Calculated properties

1. amorphous Ta2O5 film surface with an areal OH density of 4.7/nm², reaction O-H* + HfCp(NMe2)3 → O-Hf(C5H5)(NMe2)2* + HNMe2 (HfCp(NMe2)3 = (cyclopentadienyl)tris(dimethylamido)hafnium), 1.27 nm² supercell, gas pressure 10 Pa: transition-state theory on optB88-vdW//r²SCAN+rVV10 (remark: not checked against measurements; an upper limit; one patch of a glass that a learned potential made; the slab has a lower form) Ea for desorption of the gaseous product (Arrhenius, 250 °C) 0.84 eV, log10 k in s⁻¹ for the product desorption step at 250 °C 10.7
2. isolated neutral O–Fe diatomic system, zero of energy at infinitely separated atoms, lowest electronic state obtained: scalar-relativistic ωB97M-V (remark: not checked against measurements) interaction energy ΔE_int at 0.4 Å 849.1 eV, interaction energy ΔE_int at 0.45 Å 600.3 eV, interaction energy ΔE_int at 0.5 Å 420.4 eV, interaction energy ΔE_int at 0.6 Å 212.4 eV, interaction energy ΔE_int at 0.7 Å 112.7 eV, interaction energy ΔE_int at 0.8 Å 62.41 eV
3. Al/Al(111), single adatom at an A-type step with alternating Al and Mn edge atoms: DFT (PBEsol) (remark: the adatom is partly embedded, or the surface buckles under it; the added element's arrangement is assumed) first-neighbor distance to Mn at the foot of the step 2.41 Å, Bader charge at the foot of the step 0.29 e, absolute Hirshfeld spin magnetic moment at the base of the step 0.02 μB
4. amorphous gallium zinc oxide with an atomic Ga:Zn ratio of 1:2, O atom (bonded to 2 Ga and 2 Zn; 3.10 Å from the defect) at an O vacancy (charge 0; the missing O was bonded to 2 Ga and 1 Zn; nearest metals Ga at 1.5 Å, Ga at 1.6 Å, Zn at 2.0 Å, Zn at 2.7 Å and Zn at 3.6 Å): DFT (r2SCAN) (remark: such values missed their lab check; a learned potential made the glass) ¹⁷O quadrupolar coupling constant C_Q 2.41 MHz, asymmetry parameter η of the electric field gradient tensor 0.08